| compound | space group | system | method | work function [eV] |
|---|---|---|---|---|
| Mg2Pb | P42/mnm | (210) surface | r²SCAN | 4.0 |
| AuCu9Ca2(11-20) surface | #187 | - | r²SCAN | 3.9 |
| RhSm2Ca5(10-2) surface | #11 | - | GGA-PBEsol | 2.6 |
| YBa5O6(131) surface | #12 | - | r²SCAN | 2.6 |
| V3Ta2Si(21-30) surface | #194 | - | r²SCAN | 3.9 |
| CdNi(100) surface | #123 | spin-restricted | r²SCAN | 3.9 |
| Cu7Ge2(30-32) surface | #189 | - | GGA-PBEsol | 4.6 |
| In9O8(110) surface | #225 | - | r²SCAN | 4.3 |
| Hf3CaS6(131) surface | #12 | - | GGA-PBEsol | 4.0 |
| Ru3VC(210) surface | #221 | - | r²SCAN | 4.3 |
| IrBaSi3(110) surface | #107 | - | r²SCAN | 3.4 |
| HfSc4N5(105) surface | #71 | - | r²SCAN | 2.3 |